DFT results

Formula & Space group & Theory & Result \\
\hline
TaMoFe$_{4}$Al$_{2}$ & P4/mmm & DFT-r2SCAN & G 105 GPa; Young modulus 257 GPa \\
V$_{9}$InSn$_{2}$ & Cmcm & DFT-r2SCAN & density ρ 7.23 g/cm³; formation energy ΔE$_{cp}$ relative to the most competing phases 37 meV per atom; cohesive energy per atom 4.32 eV/atom; density of states at the Fermi energy 0.80 per eV per atom \\